First-principles data

Calculations on a Bi substitutional on S in stibnite (Sb2S3) (4c Wyckoff site, 3 Sb neighbors, mean distance 2.75 Å) with r²SCAN+rVV10 yield a distance from the Bi atom to its nearest neighbour, S (charge +7) of 2.51 Å, a displacement of the Bi atom from the lattice site (charge +7) of 0.63 Å, a distance from the Bi atom to its nearest neighbour, S (charge +5) of 2.54 Å, a displacement of the Bi atom from the lattice site (charge +5) of 1.63 Å, a distance from the Bi atom to its nearest neighbour, S (charge +3) of 2.56 Å and a displacement of the Bi atom from the lattice site (charge +3) of 1.65 Å.

With HSE06, we obtain for a Bi substitutional on Pb in rock-salt PbS a distance from the Bi atom to its nearest neighbour, S (charge +1) of 2.82 Å and a displacement of the Bi atom from the lattice site (charge +1) of 0.01 Å.